Formula  Space group  Case  Method  Remark  Result
Ru(0001) (clean surface)  -  ordered monolayer of the phosphonic acid C8H19O3P (R-PO(OH)2 → RPO3* + H2, R = octyl), grafting density 3.97 molecules/nm², 1 per simulation cell  BEEF-vdW on rev-vdW-DF2 geometries  this kind of calculation missed its lab check; such changes were mostly too negative  coating-induced work function change -0.94 eV
diamond (carbon)  -  substitutional yttrium (Y(C)), uncharged, spin moment 1 μ_B per defect, 1e20 defects per cm³  r2SCAN + T-matrix and Boltzmann transport  this method missed its lab check; leaves out scattering by the defect's spin or reorientation; rough, as a distortion around the defect is nearly unstable  mean phonon scattering rate at 4 THz due solely to defect-induced IFC changes 84 ns⁻¹; mean phonon scattering rate at 6 THz due solely to defect-induced IFC changes 200 ns⁻¹; mean phonon scattering rate at 8 THz due solely to defect-induced IFC changes 230 ns⁻¹; mean phonon scattering rate at 12 THz due solely to defect-induced IFC changes 210 ns⁻¹; mean phonon scattering rate at 16 THz due solely to defect-induced IFC changes 180 ns⁻¹; mean phonon scattering rate at 24 THz due solely to defect-induced IFC changes 140 ns⁻¹
sapphire (aluminum(III) oxide)  -  tantalum incorporated on the aluminum sublattice (Ta(Al)), charge +2, defect conc. 1E20 cm-3, w/o free-carrier scattering  r2SCAN + T-matrix and Boltzmann transport  this method missed its lab check on dopants that give free carriers; the defect's scattering is probably a little low  mode-averaged phonon-defect scattering rate at ν = 2 THz 5.4 ns⁻¹; mode-averaged phonon-defect scattering rate at ν = 3 THz 150 ns⁻¹; mode-averaged phonon-defect scattering rate at ν = 4 THz 430 ns⁻¹; mode-averaged phonon-defect scattering rate at ν = 6 THz 110 ns⁻¹; mode-averaged phonon-defect scattering rate at ν = 8 THz 140 ns⁻¹; mode-averaged phonon-defect scattering rate at ν = 12 THz 180 ns⁻¹
polar orthorhombic (Pca21) ZrO2 with Pr on 6.25% of the cation sites and compensating vacancies on 1.56% of the O sites  -  0 GPa, Zr30Pr2O63 quasirandom supercell, single configuration  DFT (r2SCAN)  not checked against measurements  bulk modulus K (VRH) 191 GPa; VRH shear modulus 95 GPa
GaN (gallium mononitride)  No. 216  Fe_Ga at the ISF on the (111) plane, defect charge of 0  DFT (r2SCAN)  -  magnetic moment of Fe at the site nearest the fault plane 3.91 μ_B; μ(Fe) far from the fault 3.89 μ_B
pseudomorphic Os on clean cubic TaN(100)  -  -  DFT (PBEsol)  the same calculation in r2SCAN+rVV10 missed its lab check on wetting; a layer relaxed to another structure in this method; includes a change of the substrate itself; a form with a torn or sheared substrate is lower; a soft, vacancy-free slab, unlike the real crystal; the slab's layers can slide, which moves energies by 0.2 eV  energy cost per atom of growing monolayer 3 from strain-free bulk metal 0.59 eV
polar orthorhombic (Pca21) HfO2 with Co on 6.25% of the cation sites and compensating vacancies on 3.12% of the O sites  -  zero stress, one Hf30Co2O62 SQS supercell, coherent switching path through the t-phase  r2SCAN+rVV10  not checked against measurements  transition-state energy for polarization switching, relative to the initial polar state 55.0 meV per formula unit; energy difference between the reversed and initial states at fixed dopant positions 18.7 meV per formula unit; c-axis spontaneous polarization, half the polarization change on switching 46.4 μC/cm²
OH-terminated amorphous SiO2 (4.1 OH nm⁻²)  -  band of the O-H stretch of OH bonded to Hf and Si (one mode per cell) at the reacting site before the step O-H* + (O)2HfCl2* → (O)3HfCl* + HCl (earlier: HfCl4 binds at O-H and loses Cl as HCl, then the grafted group loses Cl as HCl to another O-H), 1.5 nm² surface cell  rev-vdW-DF2  one small patch, and a learned potential made the glass  d_avg of the bonds involved in the stretching mode 0.983 angstrom
gas-phase dissociation MoCp(CO)(NO) → MoCp(NO) + CO  -  -  ωB97M-V//ωB97X-D3(BJ)  not checked against measurements; the double hybrid and the other functionals disagree; a ground state's spin is unsure; spin-contaminated  bond strength (BDE, 0 K) 1.90 eV
hydroxylated m-HfO2(-111) (2.3 terminal OH and 2.3 μ-OH per nm²)  -  band of the bend of OH bonded to two Hf (the 2nd highest in wavenumber of 5 such; one mode per cell) at the reacting site after the step O-H* + HfCl4 → O-HfCl3* + HCl, 1.3 nm² surface cell  r2SCAN+rVV10  such values missed their lab check in r2SCAN+rVV10; the product may have lower forms  wave number (harmonic) 934 cm^-1; harmonic wavenumber with deuterium substituted for hydrogen 673 cm^-1
β-Si3N4(0001) passivated by 6.0 NH2 and 6.0 NH per nm²  -  etch step (*N)SiF3 + PF5(g) → *N(PF4) + SiF4(g) (PF5 breaking the last Si-N back bond; once the site has reacted with 2 HF; the site also has a dative bond), 1.50 nm² supercell  transition-state theory on HSE06-D3(BJ)//r2SCAN+rVV10  r2SCAN+rVV10 missed its lab check on barriers; a higher saddle may lie on the way; other bonds change too; the reference surface relaxed to a lower form  lg(r/s⁻¹) per free surface site at 25 °C, starting from the gas at a pressure of 1 Torr -25.4; lg(r/s⁻¹) per free surface site at 250 °C, starting from the gas at a pressure of 1 Torr -14.7; lg(r/s⁻¹) per free surface site at 600 °C, starting from the gas at a pressure of 1 Torr -8.9; log10 of the rate constant (s⁻¹) from the adsorbed state at 25 °C -17.8; log10 of the rate constant (s⁻¹) from the adsorbed state at 250 °C -5.6; log10 of the rate constant (s⁻¹) from the adsorbed state at 600 °C 0.9
copper adatom on niobium (110)  -  -  DFT (PBEsol)  the same calculation in r2SCAN+rVV10 missed its lab check on metal adatoms  adsorption energy relative to the free atom (negative = bound) -3.708 eV
gas-phase addition reaction of MoO2Br2 with NH3 giving Mo(NH2O)(OH)Br2  -  -  PBE0-D3(BJ)//ωB97X-D3(BJ)  not checked against measurements  enthalpy change of the reaction at 298 K 169.7 kJ mol⁻¹
HCN adsorbed on Si-terminated Mo3Si(110)  -  -  detailed balance with unit sticking on RPBE//rev-vdW-DF2  the same calculation in rev-vdW-DF2 missed its lab check on binding energies  log10 of the rate constant for desorption in s⁻¹ at 200 °C 10.7; log10 of the rate constant for desorption in s⁻¹ at 300 °C 11.9; log10 of the rate constant for desorption in s⁻¹ at 400 °C 12.7
RuSi (ruthenium monosilicide)  No. 221  cobalt incorporated on the ruthenium sublattice (Co(Ru))  r2SCAN + defect scattering theory  not checked against measurements; it's magnetic in only some functionals  residual resistivity per atomic percent in the dilute limit 2.13 μΩ cm per at.%
interstitial hydrogen near the interface between GeO2 and Ge(001)  -  on the a-GeO2 side, 0.8 Å from interface 1, bonds to O: 1 at charge +1, 1 at charge -1  DFT (r2SCAN)  one site in one model; one charge is only metastable; includes a wider rearrangement of the stack; the H stays a proton, with its electrons on the stack's own atoms; the same calculation in HSE06 missed its lab check  defect level (+1/-1) above E_V of germanium 0.33 eV